First-principles data

Task: estimate the HSE06 result for a nitrogen substitutional on oxygen complexed with a silicon substitutional on aluminum (N_O–Si_Al) in corundum (Al₂O₃) (charge -1, spin 1/2, about C1 symmetry, nucleus: O with 3 Al at 1.78 to 1.90 Å, 2.36 Å from the atom with the most spin) (remark: this charge is never the stable one).
Answer: smallest-magnitude principal value of the ¹⁷O hyperfine tensor -62.9 MHz, ¹⁷O A-tensor eigenvalue of intermediate magnitude -62.9 MHz, principal component of A(¹⁷O) with the largest absolute value -91.6 MHz and core-polarization contribution to the ¹⁷O isotropic hyperfine coupling constant 6.54 MHz

Task: estimate the HSE06 result for a magnesium substitutional on zirconium complexed with a nitrogen substitutional on oxygen (Mg_Zr–N_O) in monoclinic ZrO₂ (space group P2₁/c) (charge +2, spin 1/2, on the O site with 3 Zr at a mean 2.09 Å, about C1 symmetry, nucleus: O with 1 N at 1.36 Å and 2 Zr at 2.17 to 2.28 Å, 1.36 Å from the atom with the most spin).
Answer: smallest-magnitude principal value of the ¹⁷O hyperfine tensor 10.7 MHz, ¹⁷O A-tensor eigenvalue of intermediate magnitude 12.7 MHz, principal component of A(¹⁷O) with the largest absolute value -56.5 MHz and core-polarization contribution to the ¹⁷O isotropic hyperfine coupling constant 16.6 MHz

Q: What does HSE06 give for a scandium substitutional on hafnium complexed with a hydrogen interstitial (Sc_Hf–Hᵢ) in m-HfO₂ (charge +1, spin 1/2, about C1 symmetry, nucleus: O with 3 Hf at 2.02 to 2.21 Å, 2.74 Å from the atom with the most spin)?
A: The smallest-magnitude principal value of the ¹⁷O hyperfine tensor is 0.18 MHz, the ¹⁷O A-tensor eigenvalue of intermediate magnitude is -0.21 MHz, the principal component of A(¹⁷O) with the largest absolute value is -28.7 MHz and the core-polarization contribution to the ¹⁷O isotropic hyperfine coupling constant is 8.02 MHz.

Task: estimate the HSE06 result for Zr on Si's site next to interstitial Na in α-quartz SiO2 (space group P3221) (charge 0, spin 1/2, about C1 symmetry, nucleus: O with 1 Si at 1.59 Å, 1 Zr at 2.06 Å and 1 Na at 2.25 Å, 2.06 Å from the atom with the most spin) (remark: this charge is never the stable one).
Answer: smallest-magnitude principal value of the ¹⁷O hyperfine tensor 0.66 MHz, ¹⁷O A-tensor eigenvalue of intermediate magnitude 1.57 MHz, principal component of A(¹⁷O) with the largest absolute value -9.56 MHz and core-polarization contribution to the ¹⁷O isotropic hyperfine coupling constant 1.89 MHz

Q: What does HSE06 give for a lithium substitutional on magnesium complexed with a nitrogen substitutional on oxygen (Li_Mg–N_O) in Mg1 O1 (space group Fm3̄m) (charge +1, spin 1/2, about C1 symmetry, nucleus: O with 6 Mg at 2.09 to 2.16 Å, 2.77 Å from the atom with the most spin) (remark: this charge is never the stable one)?
A: The smallest-magnitude principal value of the ¹⁷O hyperfine tensor is 1.35 MHz, the ¹⁷O A-tensor eigenvalue of intermediate magnitude is 1.42 MHz, the principal component of A(¹⁷O) with the largest absolute value is -8.93 MHz and the core-polarization contribution to the ¹⁷O isotropic hyperfine coupling constant is 2.59 MHz.

Task: estimate the HSE06 result for an yttrium substitutional on hafnium complexed with a hydrogen interstitial (Y_Hf–Hᵢ) in Hf1 O4 Zr1 (space group Pc) (polar orthorhombic phase, Hf and Zr in alternate (001) planes, charge -1, spin 1/2, about C1 symmetry, nucleus: O with 1 H at 1.02 Å, 1 Hf at 2.11 Å, 1 Zr at 2.24 Å and 1 Y at 2.38 Å, 3.44 Å from the atom with the most spin) (remark: this charge is never the stable one).
Answer: smallest-magnitude principal value of the ¹⁷O hyperfine tensor -74.8 MHz, ¹⁷O A-tensor eigenvalue of intermediate magnitude -75.0 MHz, principal component of A(¹⁷O) with the largest absolute value -109 MHz and core-polarization contribution to the ¹⁷O isotropic hyperfine coupling constant 8.21 MHz